Computed values

Q: What does rev-vdW-DF2//r2SCAN+rVV10 give for the reaction O-H* + ZrCp(NMe2)3 → O-Zr(C5H5)(NMe2)2* + HNMe2 (first ligand exchange) on Si(100)-(2×1) fully terminated by H–Si–Si–OH dimers, all oriented the same way along the row (simulation cell of area 1.18 nm²) (remark: r2SCAN+rVV10 missed its lab check on barriers; a barrierless path may exist; the saddle may be that of another motion)?
A: The activation barrier (from an intermediate) is 0.08 eV, the transition-state energy (relative to the separated reactants) is -1.04 eV, the reverse barrier (from the adsorbed products) is 0.65 eV and the overall barrier (largest rise from any state to a later one, desorption included) is 0.23 eV.